Formula; Case; Theory; Remark; Lowest segregation energy relative to the same kind of site in bulk Al3Sc (negative if bound) [eV]
W substituting for Sc at the Σ3 (112)[1-10] symmetric tilt grain boundary in L12 Al3Sc; 0.61 solute atoms per nm²; DFT (PBEsol); not checked against measurements; -1.17